Simulation summary

YLuH2O2S2 (Pm), +2.4% biaxial strain in the (001) plane, other dimensions held / DSH / onset of strong absorption (10 per μm): 5.411 eV / reflectance at 589 nm: 12.22 % / refractive index at 589 nm: 2.075 / extinction coefficient at 589 nm: 0.000 / refractive index at 193 nm: 2.878 / extinction coefficient at 193 nm: 0.824
rhombohedral CdSnCl6 (R-3) / r2SCAN meta-GGA / onset of strong absorption (10 per μm): 3.311 eV / reflectance at 589 nm: 12.48 % / refractive index at 589 nm: 2.093 / extinction coefficient at 589 nm: 0.000 / refractive index at 193 nm: 2.299 / extinction coefficient at 193 nm: 0.847
argyrodite Li6PO5Cl / r2SCAN0 / onset of strong absorption (10 per μm): 9.287 eV / reflectance at 589 nm: 4.763 % / refractive index at 589 nm: 1.558 / extinction coefficient at 589 nm: 0.000 / refractive index at 193 nm: 1.679 / extinction coefficient at 193 nm: 0.000
orthorhombic LaMoN3 (Ama2), on the lattice of YMoN3 / r2SCAN meta-GGA / onset of strong absorption (10 per μm): 2.361 eV / reflectance at 589 nm: 29.73 % / refractive index at 589 nm: 3.390 / extinction coefficient at 589 nm: 0.161 / refractive index at 193 nm: 1.975 / extinction coefficient at 193 nm: 1.585
Sr2Ca2Bi2Se (I4/mmm) / DFT (PBEsol) / onset of strong absorption (10 per μm): 1.272 eV / reflectance at 589 nm: 43.98 % / refractive index at 589 nm: 4.045 / extinction coefficient at 589 nm: 1.853 / refractive index at 193 nm: 0.971 / extinction coefficient at 193 nm: 1.324
monoclinic SbInO3 (Cm) / HSE06 hybrid DFT / onset of strong absorption (10 per μm): 5.061 eV / reflectance at 589 nm: 10.47 % / refractive index at 589 nm: 1.957 / extinction coefficient at 589 nm: 0.000 / refractive index at 193 nm: 2.314 / extinction coefficient at 193 nm: 0.707
orthorhombic PbS (Cmcm) / rev-vdW-DF2 / onset of strong absorption (10 per μm): 1.629 eV / reflectance at 589 nm: 46.06 % / refractive index at 589 nm: 4.918 / refractive index at 193 nm: 0.860 / extinction coefficient at 193 nm: 1.915 [measured: PbS (Fm-3m): refractive index = 4 (at 10600 nm, 298 K)]
rhombohedral CaLaBiZrO6 (R3) / r2SCANh / onset of strong absorption (10 per μm): 5.169 eV / reflectance at 589 nm: 13.05 % / refractive index at 589 nm: 2.131 / extinction coefficient at 589 nm: 0.000 / refractive index at 193 nm: 3.010 / extinction coefficient at 193 nm: 0.867